Calculated properties

1. calcium–nickel neutral-atom pair in isolation, state: lowest found, energy reference: free atoms: scalar-relativistic Hartree-Fock (remark: not checked against measurements) interaction energy at a separation of 0.2 Å 10468.6 eV, interaction energy at a separation of 0.25 Å 6442.3 eV, interaction energy at a separation of 0.3 Å 4130.2 eV, interaction energy at a separation of 0.35 Å 2775.9 eV, interaction energy at a separation of 0.4 Å 1954.3 eV, interaction energy at a separation of 0.45 Å 1428.7 eV
2. bromine–osmium neutral-atom pair in isolation, state: lowest found, energy reference: free atoms: scalar-relativistic Hartree-Fock (remark: not checked against measurements) interaction energy at a separation of 0.8 Å 555.4 eV, interaction energy at a separation of 0.9 Å 345.1 eV, interaction energy at a separation of 1 Å 218.1 eV
3. an isolated pair of neutral Cl and Nb atoms, lowest electronic state found, relative to the separate atoms: scalar-relativistic Hartree-Fock (remark: not checked against measurements) interaction energy at a separation of 1.2 Å 53.74 eV, interaction energy at a separation of 1.3 Å 35.38 eV, interaction energy at a separation of 1.4 Å 23.00 eV, interaction energy at a separation of 1.5 Å 14.52 eV, interaction energy at a separation of 1.6 Å 8.578 eV, interaction energy at a separation of 1.8 Å 1.467 eV
4. argon–potassium neutral-atom pair in isolation, state: lowest found, energy reference: free atoms: scalar-relativistic MP2 (remark: not checked against measurements) interaction energy at a separation of 1 Å 96.00 eV, interaction energy at a separation of 1.1 Å 67.71 eV, interaction energy at a separation of 1.2 Å 50.33 eV, interaction energy at a separation of 1.3 Å 37.93 eV, interaction energy at a separation of 1.4 Å 27.81 eV, interaction energy at a separation of 1.5 Å 20.52 eV
5. cesium–thallium neutral-atom pair in isolation, state: lowest found, energy reference: free atoms: scalar-relativistic Hartree-Fock (remark: not checked against measurements; lacks spin-orbit coupling, which matters here) interaction energy at a separation of 1.2 Å 168.8 eV, interaction energy at a separation of 1.3 Å 114.5 eV, interaction energy at a separation of 1.4 Å 79.20 eV, interaction energy at a separation of 1.5 Å 55.74 eV, interaction energy at a separation of 1.6 Å 39.78 eV, interaction energy at a separation of 1.8 Å 20.95 eV
6. an isolated pair of neutral Be and K atoms, lowest electronic state found, relative to the separate atoms: scalar-relativistic PBE0 (remark: not checked against measurements) interaction energy at a separation of 1.3 Å 10.46 eV, interaction energy at a separation of 1.4 Å 7.864 eV, interaction energy at a separation of 1.5 Å 6.172 eV, interaction energy at a separation of 1.6 Å 4.962 eV, interaction energy at a separation of 1.8 Å 3.198 eV, interaction energy at a separation of 2 Å 1.985 eV
7. bromine–yttrium neutral-atom pair in isolation, state: lowest found, energy reference: free atoms: scalar-relativistic MP2 (remark: not checked against measurements) interaction energy at a separation of 0.35 Å 5846.9 eV, interaction energy at a separation of 0.4 Å 4049.4 eV, interaction energy at a separation of 0.45 Å 2924.5 eV, interaction energy at a separation of 0.5 Å 2175.0 eV, interaction energy at a separation of 0.6 Å 1160.1 eV, interaction energy at a separation of 0.7 Å 668.9 eV
8. chlorine–gold neutral-atom pair in isolation, state: lowest found, energy reference: free atoms: scalar-relativistic MP2 (remark: not checked against measurements; less sure, as one determinant describes the pair poorly) interaction energy at a separation of 0.7 Å 624.6 eV